{"formula": "monoclinic ZrO2", "sg": "P21/c", "case": "Nb on Zr's site next to Sr on Zr's site, charge 0, spin 1/2, about C1 symmetry, nucleus: Zr with 7 O at 1.98 to 2.49 Å, 2.1 Å from the atom with the most spin", "xc": "PBEsol on HSE06 geometries", "remark": "this charge is never the stable one; the isotropic part is numerically unsure by about 3 MHz; the isotropic part lacks core polarization", "a_iso(⁹¹Zr) [MHz]": 10.1}
{"formula": "ordered Hf₀.₅Zr₀.₅O₂", "sg": "Pc, #7", "case": "La_{Hf}–Al_{Hf} center, polar orthorhombic phase, Hf and Zr in alternate (001) planes, charge -1, spin 1/2, about C1 symmetry, nucleus: Zr with 7 O at 2.06 to 2.29 Å, 3.55 Å from the atom with the most spin", "xc": "r2SCAN on HSE06 geometries", "remark": "this charge is never the stable one; the isotropic part is numerically unsure by about 3 MHz; the isotropic part lacks core polarization; in a test radical the isotropic part was over 25% off the all-electron value", "a_iso(⁹¹Zr) [MHz]": 3.95}